Ba2Co5P4 (C2/m) / DFT (r2SCAN) / single-crystal elastic constant C44 62.3 GPa / single-crystal elastic constant C55 38.9 GPa / single-crystal elastic constant C66 58.2 GPa / single-crystal elastic constant C15 -11.4 GPa / single-crystal elastic constant C25 -25.4 GPa / single-crystal elastic constant C35 7.7 GPa
Na10CaSi12 (I-43m) / DFT (r2SCAN) / formation energy -0.1 eV per atom
C12H11CdN5O6 (P-1) / r²SCAN+rVV10 / electron mass 4° off the [1−10] direction 16 m0 / [110]-direction electron mass 20 m0
RbSb2 (C2/m) / r²SCAN+rVV10 / K0 19 GPa
LaBiZnFeO6 (Pc) / r²SCAN+U / single-crystal elastic constant C46 -5.1 GPa
NiIr2Pt (Pmm2) / DFT (r2SCAN) / local magnetic moment on Ni 0.53 μB / local magnetic moment on Pt 0.07 μB
Ba2Pd3AgIn4 (P-4m2) / DFT (r2SCAN) / bare intraband plasma frequency ħω_p 4.05 eV / lowest unscreened intraband plasma energy over electric-field directions 3.40 eV / first (lowest) plasmon energy 9.98 eV / localised surface plasmon Q factor (−ε1/ε2) for 633 nm light 0.97 / αs (opaque sample) 33 % / light transmittance τv of a 10 nm layer 40 %
Sc6Te3Se2S (C2/m) / DFT (r2SCAN) / plasma energy ħω_p 0.76 eV / rms electron group velocity at EF 2.05 ×10⁵ m/s / ρ0 × λ 218 ×10⁻¹⁶ Ω m² / minimum unscreened plasma frequency 0.50 eV / max. plasma freq. 1.01 eV / best-axis ρλ 142 ×10⁻¹⁶ Ω m²
matlockite-type BiOCl / r²SCAN with spin–orbit coupling / valence-band spin splitting 0.00 meV / k-linear spin-splitting coefficient of the valence band 0.00 eV Å / spin splitting of the conduction band 0.00 meV / conduction-band spin-splitting coefficient α 0.00 eV Å
Sn(PF6)F (P1) / r²SCAN+rVV10 / valence-band separation Ev1 − Ev2 0.38 eV
Y11Cu4Al9 (Cmmm) / DFT (r2SCAN) / EFG tensor eigenvalue Vzz for Cu 3.63 ×10²¹ V/m² / asymmetry parameter of the electric field gradient at Cu 0.38 / Cu quadrupolar coupling constant CQ (absolute value) 19.3 MHz / highest nuclear quadrupole resonance frequency of copper 9.90 MHz
Ru2MoSi (P4/mmm) / DFT (r2SCAN) / NN Ru–Si separation 2.48 Å / NN Ru–Mo separation 2.74 Å